Crystal & Space group & Case & Functional & Remark & Result \\
\hline
V$_{5}$Se$_{2}$S$_{2}$ & C2/m, no. 12 & ε$_{biax}$ = +3.6% in the (001) plane & TASK & - & density of states within about 0.2 eV of the Fermi level 0.664 states/eV per atom \\
CuPd$_{6}$ & R$\bar{3}$, no. 148 & - & HSE06 & - & density of states within about 0.2 eV of the Fermi level 1.143 states/eV per atom; elastic constant C11 232.8 GPa; elastic constant C12 138.7 GPa; elastic constant C13 126.0 GPa; elastic constant C33 257.1 GPa; elastic constant C44 -28.45 GPa \\
Cu$_{3}$Co$_{2}$Ta$_{3}$ & P$\bar{6}$2m, no. 189 & - & BLYP & - & density of states within about 0.2 eV of the Fermi level 0.671 states/eV per atom \\
Hf2Si & I4/mcm & +3% uniaxial strain along [100], other dimensions held & HSE06 & - & density of states within about 0.2 eV of the Fermi level 0.244 states/eV per atom \\
Mn$_{2}$Sc & Fd$\bar{3}$m, no. 227 & - & HISS & doubtful & density of states within about 0.2 eV of the Fermi level 0.949 states/eV per atom; shear modulus (Hill average) 36.67 GPa; Young's modulus (Hill average) 79.78 GPa; elastic constant C11 80.81 GPa; elastic constant C12 7.99 GPa; elastic constant C44 36.85 GPa \\
WV$_{2}$Ge$_{2}$ & P4/mbm, no. 127 & - & PBEsol & - & density of states within about 0.2 eV of the Fermi level 0.888 states/eV per atom; shear modulus (Hill average) 86.10 GPa; Young's modulus (Hill average) 226.5 GPa; elastic constant C11 305.8 GPa; elastic constant C12 204.8 GPa; elastic constant C13 148.9 GPa \\
Sn$_{2}$AgAuNi & P3m1, no. 156 & - & optB88-vdW & - & density of states within about 0.2 eV of the Fermi level 0.361 states/eV per atom \\
LaSn & Pm-3m & - & PBEsol+U & - & density of states within about 0.2 eV of the Fermi level 1.456 states/eV per atom; mean Fermi velocity 3.761 10⁵ m/s \\
AlGeSb & P-3m1 & on the lattice of GaGeSb & PBEsol & - & density of states within about 0.2 eV of the Fermi level 0.072 states/eV per atom \\
Co$_{4}$Fe$_{3}$Si & P4/mmm, no. 123 & - & PBEsol & - & density of states within about 0.2 eV of the Fermi level 0.780 states/eV per atom; spin polarisation near the Fermi level -50.63 %; largest spin moment on one atom 2.730 μB; magnetocrystalline anisotropy (positive for an easy axis) -0.009 meV/atom; magnetocrystalline anisotropy per volume (positive for an easy axis) -0.128 MJ/m³; orbital moment of the most magnetic element 0.054 μB \\
ZnPd$_{3}$Sr$_{2}$Ge$_{4}$ & P$\bar{4}$m2, no. 115 & -0.5% [001] uniaxial strain & BEEF-vdW & - & density of states within about 0.2 eV of the Fermi level 0.447 states/eV per atom \\
Ir$_{2}$Nb$_{3}$Zr$_{3}$ & Pmm2, no. 25 & with the lattice vectors of Ti$_{3}$Nb$_{3}$Ir$_{2}$ & HISS & - & density of states within about 0.2 eV of the Fermi level 0.544 states/eV per atom \\
Co$_{5}$Fe$_{2}$ & Immm, no. 71 & - & r²SCAN & - & density of states within about 0.2 eV of the Fermi level 0.696 states/eV per atom; spin polarisation near the Fermi level -63.35 %; largest spin moment on one atom 2.792 μB \\
Pt$_{7}$Cr & I4/mmm, no. 139 & +3% [001] uniaxial strain & WC & - & density of states within about 0.2 eV of the Fermi level 1.476 states/eV per atom; spin polarisation near the Fermi level 33.53 %; largest spin moment on one atom 2.664 μB \\
Sr4RhAg3 & R-3m & on the lattice of Ca4RhAg3 & LAK & - & density of states within about 0.2 eV of the Fermi level 0.488 states/eV per atom \\
Cd$_{4}$FeHf & F$\bar{4}$3m, no. 216 & - & mBEEF & not the ground state & density of states within about 0.2 eV of the Fermi level 0.548 states/eV per atom; spin polarisation near the Fermi level 1.65 %; largest spin moment on one atom 3.008 μB \\